Simulation summary

* HfRuNiSi2(100) in I-4m2, thickness t = 5.7 Å: PBEsol surface energy 2.55 J/m2
* K2Li4AsSb in Pmm2: r2SCAN lattice constant a 4.606 Å, lattice constant b 6.882 Å, lattice constant c 6.424 Å
* Ca2Ni2GaC in Immm: mBEEF density of states within about 0.4 eV of the Fermi level 0.409 states/eV per atom
* VSn2PtSe8 in P2/m, bismuth atom occupying a selenium lattice site (next to 1 Pt and 2 Sn), 1 out of 16: r2SCAN+D3(BJ) density of states within about 0.4 eV of the Fermi level 0.352 states/eV per atom, spin polarisation near the Fermi level 29.53 %, net spin moment of the cell 3.414 μB, largest spin moment on one atom 1.808 μB
* L-Mg2NF(001), thickness t = 5.0 Å: r2SCAN mean distance to the nearest neighbour 2.090 Å, distance between the film's outermost nuclei 3.127 Å, shortest distance between two atoms 2.082 Å
* Sn2Ge6SeTe7 in P1, arsenic atom occupying a tellurium lattice site (site 3 of 7), 1 out of 14: HSE06 theoretical widest gap near the Fermi level 0.424 eV, theoretical gap between filled and empty levels 0.000 eV
* Si3C in P-6m2, nitrogen atom occupying a carbon lattice site, 1 out of 8: r2SCAN lattice constant a 3.442 Å, lattice constant c 11.87 Å, mean distance from the doped site to its nearest neighbour 1.631 Å, change in volume per atom 0.175 %
* Sr3Pd4Sb4 in Pmmm, neutral antimony-on-palladium antisite defect (site 2 of 3), 33-atom simulation cell: rev-vdW-DF2 density of states within about 0.4 eV of the Fermi level 0.388 states/eV per atom